DFT results

Ti3GaO in Cmcm, (110) surface, film thickness 11.8 Å by SG4 => electronic density of states near the Fermi level (within about 0.2 eV) 0.900 states/eV per atom
La2Ni2In in P4/mbm, (100) surface, film thickness 3.8 Å by MACE-MPA-0 (machine-learned potential) => surface energy 0.8 J/m²